With MACE-MPA-0 (machine-learned potential), we obtain for Ba4PCl5 (Immm) (remark: without LO-TO splitting) a top optical phonon of 212 cm⁻¹.
With DFT-PBEsol, we obtain for inverse Heusler Mn2FeAl (F-43m) (on the lattice of Mn2FeGa) (remark: doubtful) a density of states within about 0.2 eV of the Fermi level of 1.144 states/eV per atom, a mean Fermi velocity of 1.125 10⁵ m/s, a spin polarisation near the Fermi level of 92.21 % and a largest spin moment on one atom of 2.349 μB.
With PET-OMAD-S (machine-learned potential), we obtain for BAl$_4$AsSb$_4$ (R3m) (remark: without LO-TO splitting) a top optical phonon of 547 cm⁻¹.
With DFT (r2SCAN), we obtain for Hg$_2$Zn$_3$S$_3$Se$_2$ (R3m) an energy of formation of -0.61 eV per atom.
With DFT (r2SCAN), we obtain for SrPbCdO$_2$Cl$_2$ (Cm) a volume of 21.6 Å³ per atom.
With DFT (r2SCAN), we obtain for ScRhTe (F-43m) a lattice constant a of 6.282 Å, a density of 7.379 g/cm³ and a mean distance to the nearest neighbour of 2.720 Å.
Calculations on Sr$_2$MgZn (P4mm) with DFT-PBEsol yield an elastic constant C13 of 17.08 GPa, an elastic constant C33 of 33.89 GPa, an elastic constant C44 of 11.72 GPa, a Drude plasma energy (mean over directions) of 3.673 eV, a Drude plasma energy (in the basal plane) of 3.682 eV and a Drude plasma energy (along c) of 3.655 eV.
Calculations on TaNbWMo (I4/mmm) (-1% equibiaxial strain in (001)) with DFT (r2SCAN) yield a volume of 16.5 Å³ per atom.
With DFT (r2SCAN), we obtain for La$_4$SiSeS$_2$ (P2/m) (in the Y$_4$SiSeS$_2$ lattice) a density of states within about 0.2 eV of the Fermi level of 0.349 states/eV per atom.
Calculations on Sc3CoAl4 (Im-3m) with MS-B86bl yield a density of states within about 0.4 eV of the Fermi level of 0.788 states/eV per atom, a spin polarisation near the Fermi level of -32.68 % and a largest spin moment on one atom of 1.873 μB.
With PBEsol+D3(BJ)+SOC, we obtain for BeTe (F$\bar{4}$3m) ([110] axis strained uniaxially by -0.75%) a calculated band gap of 1.38 eV. Experimentally, unstrained BeTe (F-43m) has a band gap of 2.8 eV (indirect).
Calculations on Ti2InO (P63/mmc) with PBEsol+DMFT yield a calculated band gap of 0.00 eV.